Q: What does r2SCAN give for Ba4Pd3Ge (Pmm2)?
A: The density of states at the Fermi level is 0.52 per eV per atom.

Q: What does r2SCAN give for ZnTe6O13 (R-3)?
A: The average Bader charge of Zn is 1.45 e, the average Bader charge of Te is 2.43 e and the average Bader charge of O is -1.23 e.

Task: estimate the HSE06 result for calcium hafnate (R-3).
Answer: calculated direct band gap 6.75 eV, calculated band-gap energy (incl. SOC) 6.66 eV and calculated SOC-corrected minimum direct gap 6.72 eV

Q: What does HSE06 give for LaSb3Te6 (P21/m)?
A: The calculated energy band gap is 0.8 eV.

Q: What does r2SCAN shifted to the HSE06 gap give for Ag3In2(AsO4)3 (C2/c)?
A: The long-wavelength index of refraction is 1.91, the ε∞ is 3.64, the refractive index at a wavelength of 589 nm is 1.97, the zero-frequency electronic birefringence Δn(0) is 0.041, the birefringence value (Δn) at λ = 589 nm is 0.054 and the absorption threshold for vertical transitions at α = 1 μm⁻¹ is 2.70 eV.

Q: What does r2SCAN+U give for CuTa2O6 (Immm)?
A: The EFG Vzz (Ta) is -29.5 ×10²¹ V/m², the EFG asymmetry (Ta) is 0.24, the unsigned quadrupole coupling constant (QCC) of Ta is 2258 MHz and the highest NQR transition frequency for Ta is 481 MHz.

Task: estimate the r2SCAN result for La3Y2Ge3 (P63/mcm).
Answer: PDOS(EF) of lanthanum 5d orbitals per eV per atom of La 0.77, PDOS(EF) of lanthanum 4f orbitals per eV per atom of La 0.056, PDOS(EF) of yttrium 4d orbitals per eV per atom of Y 0.81, PDOS(EF) of germanium 4s orbitals per eV per atom of Ge 0.008 and PDOS(EF) of germanium 4p orbitals per eV per atom of Ge 0.11

Task: estimate the r2SCAN result for MgVRh2 (P4/mmm) (remark: With all its spins parallel, the crystal lies 6.9 meV per spin above this order in r2SCAN, which is far more than in the model. So its spins don't follow the model, and none of these values can be relied on).
Answer: average spin moment per V atom including induced moments 1.13 Bohr magnetons

Task: estimate the r2SCAN shifted to the HSE06 gap result for K2LaIO6 (Fm-3m).
Answer: absorption threshold for vertical transitions at α = 10 μm⁻¹ 5.88 eV, α_dir(589 nm) 0.00 per μm and theoretical maximum power conversion efficiency of a 0.5 μm thick solar cell from direct absorption 0.0 %

Q: What does r2SCAN+rVV10 give for MnPdTe2 (R3m)?
A: The C11 is 62.2 GPa, the C12 is 38.7 GPa, the C13 is 18.5 GPa, the C33 is 45.4 GPa, the C44 is 12.2 GPa and the C14 is -2.5 GPa.

Q: What does GW (G0W0 from r2SCAN) give for lithium indium molybdate (C2/c)?
A: The calculated energy band gap is 4.7 eV.

Q: What does r2SCAN give for TaMn2Al5 (I4/mmm)?
A: The PDOS(EF) of tantalum 5d orbitals per eV per atom of Ta is 0.93, the PDOS(EF) of manganese 3d orbitals per eV per atom of Mn is 0.84 and the PDOS(EF) of aluminum 3p orbitals per eV per atom of Al is 0.17.